Calculated properties

cubic InAs (F-43m), substitutional Sn on the In sublattice at an anti-phase boundary on (110), after a lateral shift from the ideal structure, charge state +1 by HSE06 on r²SCAN geometries (remark: not checked against measurements; the reference site may not be converged) → E_seg at the site nearest the fault plane, negative for binding -0.295 eV
TiSi (Pnma), H trapped at a vacancy of Ti, H next to 3 Ti and 4 Si by r²SCAN → energy quantum of the softest of the three localised hydrogen vibrations with the host held fixed 88 meV, H vibrational energy ħω (middle of three modes, frozen host lattice) 92 meV, vibrational quantum hν of H in a rigid host (stiffest of three modes) 123 meV
In_3 cluster adsorbed on Al(111), most favorable adsorption geometry found, cluster unreacted with the surface by RPBE (remark: the same calculation in r2SCAN+rVV10 missed its lab check) → cluster binding energy per atom vs. separated adatoms on the surface (positive = bound) 0.09 eV, ΔE for detaching one adatom to infinite separation on the surface 0.17 eV, E_bind per atom, free-atom reference (positive = stable) 2.00 eV
trigonal Ni2Al3 (P-3m1), Ti incorporated on the Ni sublattice by RPBE + defect scattering theory (remark: not checked against measurements) → average residual resistivity per at.% over crystal directions, dilute limit 47.6 μΩ cm per at.%
amorphous SiO2 slab carrying 4.1 F atoms per nm² of surface, etch step (*O)SiF3 + HF(g) + HF(g) → *OH + HF(g) + SiF4(g) (HF breaking the last Si-O back bond, with a second HF as the proton's relay; once the site has reacted with 1 HF), at the silicon atom originally bound to fluorine at 1.56, 1.57 and 1.57 Å and to oxygen at 1.61 Å, with the 1.61 Å bond being cleaved, 1.45 nm² slab model by transition-state theory on r²SCAN+rVV10 (remark: this method missed its lab check on barriers; one patch of a glass that a learned potential made; one site of one small amorphous model; the surface is metastable, as it has a lower form) → common logarithm of the rate coefficient in s⁻¹ for crossing the barrier from the adsorbed state at 25 °C -0.1, common logarithm of the rate coefficient in s⁻¹ for crossing the barrier from the adsorbed state at 250 °C 4.7, common logarithm of the rate coefficient in s⁻¹ for crossing the barrier from the adsorbed state at 600 °C 7.1
ligand dissociation step CpAl(N(CH3)2) → Al(N(CH3)2) + Cp on NiAl(110) (Al/Ni-terminated, all species adsorbed) by harmonic transition-state theory on RPBE//rev-vdW-DF2 (remark: no saddle was found on the path) → log₁₀ of the forward rate constant k_f (s⁻¹) at 200 °C 4.8, log₁₀ of the forward rate constant k_f (s⁻¹) at 300 °C 6.5, log₁₀ of the forward rate constant k_f (s⁻¹) at 400 °C 7.7, lg(k_rev/s⁻¹) at 300 °C, site-normalised, unit coverages 10.5
gaseous Cu(hfac)2(CO), hfac: hexafluoroacetylacetonato by PBE0-D3(BJ) → distance from the central Cu to the ligand O atom 1.921 Å, distance from the central Cu to the ligand C atom 2.708 Å, partial charge on the central Cu from IAO population analysis 1.30 e, q_Bader(Cu), central atom 1.29 e
gas-phase reaction Cu(acac)2 + HF → CuF(acac) + Hacac, acac: acetylacetonato by transition-state theory on PBE0-D3(BJ) (remark: not checked against measurements; the saddle lies below the separated products; the barrier from the reactants' complex may be much higher) → log10 of the pseudo-first-order rate constant in s⁻¹ at 100 Pa of co-reactant and 200 °C 1.6, log10 of the pseudo-first-order rate constant in s⁻¹ at 100 Pa of co-reactant and 300 °C 1.9, log10 of the pseudo-first-order rate constant in s⁻¹ at 100 Pa of co-reactant and 400 °C 2.0
gas-phase reaction Ru(EtCp)Me(CO)2 + H2 → Ru(EtCp)H(CO)2 + CH4 by transition-state theory on PBE0-D3(BJ) (remark: not checked against measurements; oxidative addition wasn't searched) → log10 of the pseudo-first-order rate constant in s⁻¹ at 100 Pa of co-reactant and 200 °C -15.9, log10 of the pseudo-first-order rate constant in s⁻¹ at 100 Pa of co-reactant and 300 °C -12.3, log10 of the pseudo-first-order rate constant in s⁻¹ at 100 Pa of co-reactant and 400 °C -9.8
Ir(CH2CHCH2)3 on the Si-terminated IrSi(011) surface (axes b < a < c) by r²SCAN+rVV10//rev-vdW-DF2 (remark: the same calculation in rev-vdW-DF2 missed its lab check) → adsorption energy (negative values indicate binding) -2.62 eV, formation energy (reference species: Ir(s), CH4(g), H2(g)) 9.20 eV
CH3/C54-TiSi2(131) (Si/Ti-terminated, axis convention a < b < c) by rev-vdW-DF2 (remark: this method missed its lab check) → adsorption energy (negative values indicate binding) -2.33 eV, energy of formation from CH4(g) and H2(g) 0.13 eV
TS1 for Si-Ge cleavage of SiH3-GeH3 (SiGe cluster model) by aqueous F⁻, 3 further explicit waters, etchant at 1 mol/L, associative path; at this point: Si-F forms by ωB97M-V/SMD//B3LYP-D4 → Si–Ge(leaving group) Wiberg bond index 0.89, q_IAO(central Si) 0.58 e, IAO charge on the leaving Ge 0.10 e, Wiberg index of the developing Si···F bond 0.17